{"formula": "La5YAg4", "sg": "P4/mmm", "xc": "PET-MAD-S 1.6 (machine-learned potential)", "mean atomic volume [Å3/atom]": 29.0}